Computed values

Formula & Symmetry & System & Method & Remark & ⁶⁹Ga isotropic hyperfine coupling [MHz] & Anisotropic part (A∥ − a$_{iso}$)/2 of the ⁶⁹Ga hyperfine interaction [MHz] \\
\hline
gallium nitride (GaN) & - & point defect Ca$_{Ga}$, charge +1, spin 1, about Cs symmetry, nucleus: Ga with 4 N at 1.91 to 1.98 Å, 1.98 Å from the atom with the most spin, mean of 2 alike & DD-PBE0 on HSE06 geometries & the isotropic part lacks core polarization & -41.8 & 0.90 \\
monoclinic zirconia & P2$_{1}$/c & N$_{O}$–Ga$_{Zr}$ pair, charge +3, spin 1/2, on the O site with 3 Zr at a mean 2.09 Å, about C1 symmetry, nucleus: Ga with 4 O at 1.86 to 1.97 Å and 1 N at 1.94 Å, part of the defect, 1.94 Å from the atom with the most spin & PBEsol on HSE06 geometries & the isotropic part lacks core polarization & 127 & 11.5 \\
theta-alumina & - & V$_{O}$–Ga$_{Al}$ pair, charge -1, spin 1/2, on the Al site with 4 O at a mean 1.77 Å and the O site with 3 Al at a mean 1.79 Å, about C1 symmetry, nucleus: Ga with 3 O at 1.91 to 1.99 Å and 1 Al at 2.42 Å, part of the defect, 3.11 Å from the atom with the most spin & PBEsol on HSE06 geometries & the isotropic part lacks core polarization & 1943 & 31.4 \\
monoclinic gallium oxide & - & point defect Br$_{O}$, charge +2, spin 1/2, on the O site with 3 Ga at a mean 1.91 Å, about C1 symmetry, nucleus: Ga with 4 O at 1.80 to 1.93 Å, 1.93 Å from the atom with the most spin & hybrid DFT (HSE06) & this charge is never the stable one; the isotropic part lacks core polarization & -50.4 & -1.56 \\
zinc-blende GaP & F-43m & O on P's site next to a vacancy of Ga, charge 0, spin 1, about C3v symmetry, nucleus: Ga with 4 P at 2.36 to 2.37 Å, 4.65 Å from the atom with the most spin, mean of 3 alike & PBEsol on HSE06 geometries & the isotropic part lacks core polarization & -4.43 & -0.12 \\
gallium arsenide (GaAs) & - & Si$_{Ga}$–N$_{As}$ pair, charge 0, spin 1/2, about Cs symmetry, nucleus: Ga with 1 N at 2.16 Å and 3 As at 2.50 to 2.51 Å, 3.34 Å from the atom with the most spin, mean of 2 alike & hybrid DFT (HSE06) & this charge is never the stable one; probably depends on the cell's size; the isotropic part lacks core polarization & 582 & 7.24 \\
HZO (HfZrO$_{4}$) & Pc & H$_{i}$–Ga$_{Hf}$ pair, polar orthorhombic phase, Hf and Zr in alternate (001) planes, charge -1, spin 1/2, about C1 symmetry, nucleus: Ga with 3 O at 1.87 to 1.99 Å and 1 H at 1.90 Å, part of the defect and with the most spin & DD-PBE0 on HSE06 geometries & this charge is never the stable one; the isotropic part lacks core polarization & 4652 & 76.5 \\
aluminum nitride (AlN) & - & V$_{Al}$–Ga$_{Al}$ pair, charge -2, spin 1/2, about Cs symmetry, nucleus: Ga with 4 N at 1.91 to 1.95 Å, part of the defect, 1.92 Å from the atom with the most spin & r2SCAN on HSE06 geometries & the isotropic part lacks core polarization; in a test radical the isotropic part was over 25% off the all-electron value & -92.1 & 3.19 \\
IGZO (InGaZnO$_{4}$) & P2/m & W$_{In}$–Mg$_{Zn}$ pair, Ga and Zn ordered in rows, charge +1, spin 1, on the In site with 6 O at a mean 2.19 Å, about C1 symmetry, nucleus: Ga with 5 O at 1.86 to 2.16 Å, 3.6 Å from the atom with the most spin & hybrid DFT (HSE06) & sensitive to the k-mesh; rough, as it's sensitive to the k-mesh; the isotropic part lacks core polarization & 15.0 & 0.73 \\